Computed values

Compound & Symmetry & System & Method & Remark & Result \\
\hline
AlN:Lu (25 cat%), layered hexagonal structure with the layers fixed flat & - & zero pressure, one Al36Lu12N48 SQS & r2SCAN+rVV10 & not checked against measurements & energy relative to the wurtzite phase 191.9 meV per formula unit \\
beta-Si3N4 & P63/m & substitutional Cr impurity at the Si site (CrSi), charge -1, spin 3/2, about Cs symmetry, nucleus: Si with 4 N at 1.66 to 1.74 Å, 2.97 Å from the atom with the most spin, mean of 2 alike & HSE06 hybrid DFT & the isotropic part lacks core polarization & smallest-magnitude principal value of the ²⁹Si hyperfine tensor -5.44 MHz; intermediate-magnitude principal value of the ²⁹Si hyperfine tensor -6.42 MHz; ²⁹Si HF tensor principal value A_ii (largest in magnitude) -7.25 MHz \\